Crystal & Space group & System & Method & Surface energy γ [J m⁻²] \\
\hline
SrScAgSeTe2 & Cmcm & (1 1 0) surface plane, 8.1 Å thick & PBEsol & 0.55 \\
Ba2MgAu & P4/mmm & (1 1 0) surface plane, 8.5 Å thick & r2SCAN & 0.45 \\